At the r2SCAN level, Tl_{Sn} (next to 4 Ge) in SnGeSi (P3m1) (site fraction 1/8) shows a density of states within about 0.4 eV of the Fermi level of 0.124 states/eV per atom.

At the PBE level, LaZnSbS (P4/nmm) shows a density of states within about 0.4 eV of the Fermi level of 0.141 states/eV per atom.

According to PBE+D3(BJ), N_{S} (next to 3 Nb) in NbWS₂Se₂ (P3m1) (site fraction 1/8) has a density of states within about 0.4 eV of the Fermi level of 0.360 states/eV per atom.

At the PBE level, Hf_{Ta} (next to 4 Nb and 4 Ta) in ordered Ta₀.₅Nb₀.₅ (P4/nmm) (with 12.5% hafnium) shows a density of states within about 0.4 eV of the Fermi level of 1.394 states/eV per atom.

At the r2SCAN+rVV10 level, Ga_{Si} in ordered TiSi₀.₅Ge₀.₅ (Pmmm) (with 25% gallium) shows a density of states within about 0.4 eV of the Fermi level of 0.545 states/eV per atom.

At the PBEsol level, a neutral N interstitial in Ta2NbC3 (P-3m1) (24-atom cell) shows a density of states within about 0.4 eV of the Fermi level of 0.311 states/eV per atom.

At the AM05 level, L10 MnGa (P4/mmm) (under +1.5% of biaxial strain in the (001) plane) shows a density of states within about 0.4 eV of the Fermi level of 0.556 states/eV per atom, a spin polarisation near the Fermi level of -35.57 % and a largest spin moment on one atom of 2.395 μB.

According to rSCAN, O substituting for N (site 1 of 2) in HfZr2N3 (Immm) (6.67% O) has a density of states within about 0.4 eV of the Fermi level of 0.321 states/eV per atom.

According to vdW-DF-cx, Ag substituting for Mg (next to 10 Mg and 2 Sn) in Mg6SnAs (Amm2) (16.7% Ag) has a density of states within about 0.4 eV of the Fermi level of 0.324 states/eV per atom.

According to GFN1-xTB (tight binding), W3NbS7Se (P3m1) has a density of states within about 0.4 eV of the Fermi level of 0.254 states/eV per atom.

At the PBEsol level, neutral V_{C} in GeSi₄C (P3m1) (24-atom supercell) (remark: doubtful) shows a density of states within about 0.4 eV of the Fermi level of 0.196 states/eV per atom.

At the PBE level, rock-salt HfN (Fm-3m) shows a density of states within about 0.4 eV of the Fermi level of 0.303 states/eV per atom.

At the r2SCAN level, YTiZr₂ (P3m1) shows a density of states within about 0.4 eV of the Fermi level of 1.165 states/eV per atom.

At the PBE level, neutral V_{Hg} in ordered Mg₀.₆₂₅Hg₀.₃₇₅ (P6₃/mcm) (32-atom supercell) shows a density of states within about 0.4 eV of the Fermi level of 0.341 states/eV per atom.

At the LDA level, Pt₂Bi₃Sb (R3̄) shows a density of states within about 0.4 eV of the Fermi level of 0.325 states/eV per atom.

According to PBEsol+U, WTiIr₂O₈ (Immm) has a density of states within about 0.4 eV of the Fermi level of 0.312 states/eV per atom.

According to r2SCAN, neutral Th_{Al} (12-fold site) in ThCr₄Al₈ (I4/mmm) (26-atom supercell) (remark: doubtful) has a density of states within about 0.4 eV of the Fermi level of 0.591 states/eV per atom, a spin polarisation near the Fermi level of 0.25 %, a net spin moment of the cell of 0.174 μB and a largest spin moment on one atom of 2.472 μB.

At the PW91 level, Fe3PdN (Pm-3m) shows a density of states within about 0.4 eV of the Fermi level of 0.927 states/eV per atom, a spin polarisation near the Fermi level of -52.12 % and a largest spin moment on one atom of 2.447 μB.

According to r2SCAN, Ba₂SrSi₆ (P1̄) has a density of states within about 0.4 eV of the Fermi level of 0.249 states/eV per atom.

At the PBEsol level, Fe₂Co₃Ni₃ (P4mm) shows a density of states within about 0.4 eV of the Fermi level of 0.931 states/eV per atom, a spin polarisation near the Fermi level of -42.98 % and a largest spin moment on one atom of 2.676 μB.

At the PBE level, N_{O} (site 2 of 4) in Ru₃IrO₈ (Pmmm) (with 6.25% nitrogen) shows a density of states within about 0.4 eV of the Fermi level of 0.597 states/eV per atom.

According to PW91, FeCo (Pm3̄m) (remark: doubtful) has a density of states within about 0.4 eV of the Fermi level of 0.714 states/eV per atom and a spin polarisation near the Fermi level of -54.49 %.

At the LAK level, Nb substituting for Ti in TiOsP (P-62m) (16.7% Nb) shows a density of states within about 0.4 eV of the Fermi level of 0.496 states/eV per atom.

At the PBE level, neutral V_{W} in ZrWC (P3m1) (27-atom supercell) shows a density of states within about 0.4 eV of the Fermi level of 0.564 states/eV per atom.